Simulation summary

* SnSi4CGe4 in #8: r2SCAN shortest bond length from Sn to its first coordination sphere 2.242 Å, distance from tin to the furthest atom in its first coordination sphere 2.242 Å
* Co9Pt2Pd in P4/mmm: EAM (force field) (remark: without LO-TO splitting) highest phonon wavenumber at q = 0 (without LO–TO splitting) 278 cm-1
* InP in P4/nmm: PBE+D3(BJ) mean Fermi velocity ⟨v_F⟩ 3.851 10⁵ m/s, ħω_p (directional average) 2.899 eV, ω_p (basal plane) 3.308 eV, mean ρ_0 × λ over crystal directions 34.09 10⁻¹⁶ Ω m², (ρλ)_ab 29.61 10⁻¹⁶ Ω m²
* Ni2SbBr in P-6m2, at 10 GPa: PBEsol mean atomic volume 16 Å^3/atom
* FeSbAs in #31, +1% biaxial strain in the (001) plane: PBE lowest zone-center optical phonon frequency (negative if imaginary) 88.56 cm-1
* NbWS4, isolated sheet: PBE unit-cell edge length a 3.273 Å, cell parameter along the b axis 5.684 Å, ⟨d_NN⟩ 2.431 Å, geometric thickness (center to center of the outermost atoms) 3.140 Å, shortest bond length from Nb to its first coordination sphere 2.458 Å, distance from niobium to the furthest atom in its first coordination sphere 2.485 Å
* Ca2AuAs in #225: HSE06 computed E_g 0.4 eV
* NaLiTe2 in #194, +0.75% biaxial strain in the (0001) plane: PBE mean atomic volume 29 Å^3/atom
* Bi5SbTe9, isolated sheet: LDA ionization potential 5.6 eV
* fluorite-type CoSi2: WC density of states at the Fermi level 0.338 states/eV per atom, mean Fermi velocity ⟨v_F⟩ 7.617 10⁵ m/s
* Cu2Co3Ni3 in R-3m, at 5 GPa: PBE electronic density of states near the Fermi level (within about 0.2 eV) 1.292 states/eV per atom, spin polarization around the Fermi energy -75.80 %, max. atomic spin moment m_s 1.825 μ_B
* PtSSe in #1: r2SCAN+rVV10 (remark: doubtful: it includes the strain energy of another functional's geometry) E − E(C2/m ordering) 2.075 meV atom⁻¹